Computed values

| Compound | Space group | Case | Functional | Result |
|---|---|---|---|---|
| ordered Ir₃Te₇.₇₅Se₀.₂₅ | R3, rhombohedral | - | r²SCAN | DOS within ~0.4 eV of EF 0.314 states/eV per atom |
| Cu₂InMnSe₄ | I4̄2m, tetragonal | Ni_Mn defect, 1 in 4 | LDA | DOS within ~0.4 eV of EF 0.467 states/eV per atom; spin polarisation of the electronic states near the Fermi level 26.30 %; net magnetic moment of the simulation cell (spin only) 13.48 μ_B; maximum site-projected spin moment 4.216 μ_B |
| TaNbCN | P3m1, trigonal | - | EV93 | DOS within ~0.4 eV of EF 0.377 states/eV per atom |
| MgNiPd₃Ag₄ | Imm2, orthorhombic | - | BEEF-vdW | DOS within ~0.4 eV of EF 0.771 states/eV per atom; mixing energy relative to MgPd₄Ag₄ and MgNi₄Ag₄ in the I4/mmm structure 13.3 meV/atom |
| ZrCu4Al8 | C2/m | - | r²SCAN | DOS within ~0.4 eV of EF 0.306 states/eV per atom |
| MoP₂ | Cmc2₁, orthorhombic | As_P defect (5-fold site), 12.5% As | PBEsol | DOS within ~0.4 eV of EF 0.185 states/eV per atom |
| Co₄Ga₃Sn | R3̄m, rhombohedral | - | r²SCAN+rVV10 | DOS within ~0.4 eV of EF 0.402 states/eV per atom; spin polarisation of the electronic states near the Fermi level 11.07 %; maximum site-projected spin moment 0.826 μ_B |
| Sc₂InN | R3̄m, rhombohedral | Inᵢ× defect, 28-atom cell | PBEsol | DOS within ~0.4 eV of EF 0.435 states/eV per atom |